First-principles data

Compound & Symmetry & Case & Functional & Remark & Result \\
\hline
gaseous Si(NH2) & - & name: amidosilicon & binary-encounter-Bethe (BEB) theory on G0W0 levels//ωB97X-D3(BJ) & this method missed its lab check & maximum of the total ionization cross section σ$_{ion}$(E) for electron collisions 6.95 Å² \\
aminated monoclinic HfO2(001), with 3.8 bridging NH2 and 3.8 bridging OH per nm² & - & band of the scissor of NH2 bonded to two Hf (one mode per cell) at the reacting site before the step N-H* + SiMe3(NMe2) → N-SiMe3* + HNMe2, 1.1 nm² cell & rev-vdW-DF2 & not checked against measurements & I$_{IR}$ per cell (E ⊥ surface) 22 km/mol \\
4H-carborundum & - & antisite Si on the C sublattice neighboring a Sc dopant on a Si site ($\mathrm{Si_{C}}$–$\mathrm{Sc_{Si}}$), 4H polytype, charge +4, Cs symmetry, atom: the defect's Si, with 4 C, 1 Sc and 3 Si as neighbours & DFT-r2SCAN & further local modes may be missing & largest eigenvalue of the on-site force-constant matrix (all other atoms held fixed) 33.9 eV/Å²; on-site force constant along the intermediate principal axis (all other atoms fixed) 29.8 eV/Å²; self-force constant along the softest principal axis with the rest of the lattice frozen 23.2 eV/Å² \\
aqueous-phase Si–O bond scission by H$_{3}$PO$_{4}$ + H$_{3}$O⁺ in the SiO$_{2}$ model cluster SiF$_{3}$-OSiH$_{3}$ & - & 3 further explicit waters, etchant at 1 mol/L, its parts already together, associative path & ωB97M-V/C-PCM//B3LYP-D4 & this method missed its lab check; rough, as its top isn't a saddle & Gibbs energy of activation at 25 °C taken as the largest increase from the reactants or any preceding minimum 76.6 kJ mol⁻¹; log10 of the Eyring rate constant per bond (s⁻¹) at 25 °C and 1 M preassociated etchant -0.6 \\
the gas-phase ligand exchange Al(CH3)2Cl + Si(CH3)3(N(CH3)2) → Al(N(CH3)2)(CH3)Cl + Si(CH3)4 & - & - & transition-state theory with Eckart tunneling on PBE0-D3(BJ)//ωB97X-D3(BJ) & not checked against measurements & log10 of the bimolecular rate constant in cm³/(molecule·s) at 100 °C (high-pressure limit) -25.9; log10 of the bimolecular rate constant in cm³/(molecule·s) at 200 °C (high-pressure limit) -24.2; log10 of the bimolecular rate constant in cm³/(molecule·s) at 300 °C (high-pressure limit) -23.0; log10 of the bimolecular rate constant in cm³/(molecule·s) at 400 °C (high-pressure limit) -22.2 \\
reaction Ni(CH2CHCH2)(Cp)* → Ni(CH2CHCH)(Cp)* + H* on Al/Ni-terminated NiAl(110) precovered with 10.7 H per nm² & - & 0.94 nm² cell & harmonic transition-state theory on RPBE//rev-vdW-DF2 & the barrier may be too high, as the path starts above the reactants' lowest state; may be too fast, as any rise to the separated fragments isn't counted & log₁₀ of the reaction probability per gas-surface collision at 300 °C, without blocking by the layer -23.5 \\
amorphous In-Ga oxide (In:Ga = 3:1) & - & In atom (bonded to 6 O at 2.10 to 2.36 Å), defect-free, quenched sample 7 & r²SCAN with semicore states & such values missed their lab check, which had only other elements; a learned potential made the glass & indium-115 quadrupolar coupling C_Q -262 MHz \\
amorphous InGaO_x (In/Ga = 2/1) & - & hydroxyl's O at interstitial H (charge +1) & LAK with a full core hole on r²SCAN geometries & such values missed their lab check; a learned potential made the glass; some sites include a lasting rearrangement of the glass & 1σ of the O K-edge XANES centroid (N = 33 sites) 0.34 eV; centre of gravity of the oxygen K-edge absorption spectrum over 528–548 eV, with 1 eV broadening and calibration to the measured peak of ZnO, averaged across the 7 sites with 2 In as bonded neighbours 539.21 eV; site-averaged O K-edge NEXAFS centroid for the 4 atoms with a first coordination shell of 2 In and 1 Ga (528–548 eV window, 1 eV broadening, calibrated to the experimental peak position of ZnO) 539.29 eV; centre of gravity of the oxygen K-edge absorption spectrum over 528–548 eV, with 1 eV broadening and calibration to the measured peak of ZnO, averaged across the 11 sites with 3 In as bonded neighbours 539.39 eV; site-averaged O K-edge NEXAFS centroid for the 3 atoms with a first coordination shell of 1 In and 1 Ga (528–548 eV window, 1 eV broadening, calibrated to the experimental peak position of ZnO) 539.46 eV; site-averaged O K-edge NEXAFS centroid for the 7 atoms with a first coordination shell of 1 In and 2 Ga (528–548 eV window, 1 eV broadening, calibrated to the experimental peak position of ZnO) 539.74 eV \\
the aqueous equilibrium [Zr(OH)4(H2O)2] + C7H6O2 ⇌ [Zr(C7H5O2)(OH)3(H2O)2] + H2O & - & ligand, in any protonation state: benzoate & ωB97M-V/SMD//B3LYP-D4 with no outer waters & not checked against measurements, and ωB97M-V/SMD's mean absolute error on binding constants is 9.3 log units & log K value for the reaction at 25 °C 5.6; standard Gibbs free energy change for the reaction at 25 °C -32.1 kJ mol⁻¹ \\
amorphous InGaO_x (In/Ga = 1/5) & - & Ga atom (bonded to 5 O at 1.84 to 2.07 Å), defect-free, quenched sample 6 & LAK on r²SCAN geometries & such values missed their lab check; a learned potential made the glass & ⁷¹Ga C_Q -14.6 MHz \\
Pd in place of one Ir atom 4.4 Å below the Al/Ir-terminated IrAl(110) surface & - & - & BEEF-vdW on rescaled rev-vdW-DF2 geometries & the same calculation in rev-vdW-DF2 missed its lab check on pure metals & substitutional formation energy E$_{form}$ (Pd supplied by solid palladium, Ir removed to solid iridium) 0.48 eV \\
adsorbed C2 on Mo(321) with preadsorbed O at 18.9 atoms/nm² & - & 1.11 nm² cell & RPBE//rev-vdW-DF2 & the same calculation in rev-vdW-DF2 missed its lab check on clean surfaces; the surface itself rearranges; the layer rearranges into a higher form than its reference, and a lower one may exist; an adsorbed state may be short-lived; the layer has a lower arrangement that the search missed; may include a further rebuilding of the surface & reaction energy of formation from gaseous CH$_{4}$ and gaseous H$_{2}$ 6.11 eV; shift in adsorption energy vs. the clean surface (positive if weaker) 3.79 eV \\
a parallel bilayer of GaSe-type AlS on HfS2 in AbC AbbA stacking & - & sites lettered from the bottom, anions in capitals, strained to a common lattice & rev-vdW-DF2 with spin-orbit coupling & not checked against measurements & E$_{VBM}$ relative to the top-surface vacuum level, at k = Γ + 0.27(K − Γ) -6.279 eV; fraction of the VBM state localized on layer 1 from the bottom 20 %; fraction of the VBM state localized on layer 2 from the bottom 80 %; conduction band edge at M with respect to the vacuum level above the slab -5.311 eV; CBM weight on layer 1 from the bottom 99 %; CBM weight on layer 2 from the bottom 1 % \\
4H-SiC:Cd (P63mc, [Cd] = 3.0×10²¹ cm⁻³, 6.25% of C sites) & - & periodic array of neutral dopants, site beside 4 Si (hexagonal), at the undoped r2SCAN lattice, site symmetry 3m, no spin-orbit coupling & TASK on r²SCAN geometries & not checked against measurements; the structure may be peculiar to so small a cell; another form is close in energy, and other methods may prefer it & average energy of the Cd p-derived conduction-band level, referenced to the valence band maximum 3.48 eV; bottom of the Cd p level in the conduction band (above the valence band edge) 2.75 eV; E$_{top}$ of the Cd p conduction-band level, E − E$_{VBM}$ 4.11 eV; occupation of the Cd p-like state in the conduction band 0.0 %; share on Cd of the Cd p level in the conduction band 32 % \\
a-In–Ga–Zn–O with cation ratio In:Ga:Zn = 2:1:1 & - & In atom (bonded to 4 O and 1 H; to 6 O without the defect; 1.86 Å from the defect) at an O vacancy holding one H (charge -1; as H on metal; the missing O was bonded to 3 In and 1 Zn; nearest metals Zn at 1.7 Å, In at 1.9 Å, In at 2.0 Å, In at 2.4 Å and Ga at 3.7 Å) & HSE06 on r²SCAN geometries & such values missed their lab check, which had only other elements; a learned potential made the glass; it may ionize in a larger cell; metals trap two of the electrons, and in HSE06 such forms are almost never as stable as charge +1 & indium-115 quadrupolar coupling C_Q 173 MHz \\
nickel monosilicide & Pnma & MnP-type structure, axes b < a < c, in uniaxial strain normal to (001), lateral lattice held & DFT-r2SCAN & the structure may change to another form before the highest stress; not well converged with the k-mesh, so an early peak may not be real; past the first instability in r2SCAN & true axial stress σ$_{t}$ under 20.2% tensile strain 22.1 GPa; true axial stress σ$_{t}$ under 21% tensile strain 22.4 GPa; true axial stress σ$_{t}$ under 21.8% tensile strain 22.2 GPa; true axial stress σ$_{t}$ under 22.5% tensile strain 22.8 GPa; true axial stress σ$_{t}$ under 24% tensile strain 23.8 GPa; true axial stress σ$_{t}$ under 27% tensile strain 26.8 GPa \\